DFT results

WC gives LiNi2Si (No. 225) a density of electronic states g(E) within roughly 0.2 eV on either side of the Fermi level of 0.574 states/eV per atom and an average electron speed at the Fermi level of 5.196 10⁵ m/s.
DFT (PBEsol) predicts that Zn3Ga2 (R-3m) (on the lattice of Li3Ga2) has a density of electronic states g(E) within roughly 0.2 eV on either side of the Fermi level of 0.306 states/eV per atom, a direction-averaged Drude plasma frequency of 11.59 eV, an intraband plasma energy for polarisation parallel to the basal plane of 11.30 eV, a free-carrier plasma energy in the c direction of 12.15 eV, a product of resistivity and electron mean free path, averaged over directions of 5.747 10⁻¹⁶ Ω m² and a ρλ perpendicular to the c-axis of 5.876 10⁻¹⁶ Ω m².
DFT (PBEsol) gives VNbCN (No. 25) (with the lattice vectors of TaNbCN) a density of electronic states g(E) within roughly 0.2 eV on either side of the Fermi level of 0.792 states/eV per atom, an average electron speed at the Fermi level of 2.439 10⁵ m/s, a direction-averaged Drude plasma frequency of 3.876 eV and a product of resistivity and electron mean free path, averaged over directions of 9.685 10⁻¹⁶ Ω m².
DFT (PBE) gives WZrTi2N2 (No. 38) a density of electronic states g(E) within roughly 0.2 eV on either side of the Fermi level of 0.552 states/eV per atom.
BLYP predicts that TiNbCo6 (No. 187) has a density of electronic states g(E) within roughly 0.2 eV on either side of the Fermi level of 1.087 states/eV per atom.
WC predicts that fluorite-type LaH2 has a density of electronic states g(E) within roughly 0.2 eV on either side of the Fermi level of 0.319 states/eV per atom and an average electron speed at the Fermi level of 5.065 10⁵ m/s.
DFT-LDA gives RuRhAgTi (F-43m) a density of electronic states g(E) within roughly 0.2 eV on either side of the Fermi level of 1.285 states/eV per atom and an average electron speed at the Fermi level of 2.344 10⁵ m/s.
r2SCAN meta-GGA gives alpha-Pt2Si (under 4 GPa pressure) a density of electronic states g(E) within roughly 0.2 eV on either side of the Fermi level of 0.236 states/eV per atom, an average electron speed at the Fermi level of 11.11 10⁵ m/s, a direction-averaged Drude plasma frequency of 7.434 eV, an intraband plasma energy for polarisation parallel to the basal plane of 6.201 eV, a free-carrier plasma energy in the c direction of 9.427 eV and a product of resistivity and electron mean free path, averaged over directions of 10.84 10⁻¹⁶ Ω m².
optB86b-vdW predicts that PdAgSn2 (P-3m1) has a density of electronic states g(E) within roughly 0.2 eV on either side of the Fermi level of 0.365 states/eV per atom and an average electron speed at the Fermi level of 9.748 10⁵ m/s.
DFT (PBE) gives OsO2 (No. 136) ((110) biaxial strain, ε = -4.5%) a density of electronic states g(E) within roughly 0.2 eV on either side of the Fermi level of 0.661 states/eV per atom, a strain energy per atom of 116.5 meV/atom and a mean in-plane normal stress in the tension-positive convention of -40.22 GPa.
DFT-LDA predicts that B2 ZrRu (Pm-3m) has a density of electronic states g(E) within roughly 0.2 eV on either side of the Fermi level of 0.317 states/eV per atom, an average electron speed at the Fermi level of 7.072 10⁵ m/s, a modulus of rigidity (Hill average) of 84.20 GPa, an E_Hill of 222.7 GPa, an elastic stiffness coefficient c11 of 365.8 GPa and an elastic stiffness coefficient c12 of 130.7 GPa.
TPSS predicts that TaW3 (No. 221) (with the lattice vectors of TaCo3) has a density of electronic states g(E) within roughly 0.2 eV on either side of the Fermi level of 0.983 states/eV per atom and an average electron speed at the Fermi level of 4.966 10⁵ m/s.